Computed values

cubic Y4MnGa12 (space group Im-3m) was studied in DFT (r2SCAN), where its density equals 6.57 g/cm^3, its energy above the lowest-energy combination of other phases equals 18 meV atom⁻¹, its cohesive energy equals 3.74 eV atom⁻¹ and its DOS at the Fermi level equals 0.26 per eV per atom.

orthorhombic MnCoB3 (space group Cmcm) was studied in DFT (r2SCAN), where its inverse absorption coefficient α⁻¹ at 30.4 nm from time-dependent density functional theory equals 22.6 nm, its inverse absorption coefficient α⁻¹ at 58.4 nm from time-dependent density functional theory equals 6.0 nm, its 30.4 nm reflectivity calculated with time-dependent DFT equals 1.16 % and its 58.4 nm reflectivity calculated with time-dependent DFT equals 35.3 %.